DFT results

formula; space group; case; method; result
tantalum nitride; No. 189; -; AM05; density of states N(E) averaged over approximately E_F ± 0.2 eV 0.100 states/eV per atom
Y₂AlSnGe₂ (100); No. 12; film thickness 20.8 Å; PBEsol; density of states N(E) averaged over approximately E_F ± 0.2 eV 0.445 states/eV per atom
dicopper antimonide; -; (100) surface slab, film thickness ~8 Å; PBE; density of states N(E) averaged over approximately E_F ± 0.2 eV 0.385 states/eV per atom
nickel monoaluminide (101̄0); No. 166; film thickness 5.5 Å; PBE; density of states N(E) averaged over approximately E_F ± 0.2 eV 0.716 states/eV per atom
PtNiSi₂ (100); No. 31; film thickness 7.0 Å; PBEsol; density of states N(E) averaged over approximately E_F ± 0.2 eV 0.437 states/eV per atom
HfNi₂Sb (101̄0); No. 194; film thickness 3.6 Å; r²SCAN; density of states N(E) averaged over approximately E_F ± 0.2 eV 1.025 states/eV per atom
1T-chromium ditelluride; -; 2D form, 2 monolayers; LDA; "density of states N(E) averaged over approximately E_F ± 0.2 eV 0.646 states/eV per atom; near-E_F spin polarization 48.62 %; maximum local spin moment 3.236 μ_B"
CoPt; -; (112̄0) surface slab, film thickness ~8 Å, {110}-oriented with respect to the parent cubic axes; LDA; "density of states N(E) averaged over approximately E_F ± 0.2 eV 1.315 states/eV per atom; near-E_F spin polarization -61.48 %; maximum local spin moment 1.972 μ_B"